Simulation summary

Calculations on a two-dimensional (2D) nanosheet of MoReSe4 (both in-plane lattice constants changed by +0.5%) with DFT (LDA) yield a mean nearest-neighbor separation of 2.485 Å, a thickness excluding van der Waals radii of 3.551 Å, a shortest Se nearest-neighbour distance of 2.465 Å and a maximum first-shell bond length around selenium of 2.560 Å.
Calculations on Sn3STe2 [I4/mmm] (lattice parameters set to Zn3STe2 values) with DFT-PBEsol yield a mean nearest-neighbor separation of 2.647 Å and a d_avg (Sn site to first-shell neighbours) of 2.749 Å.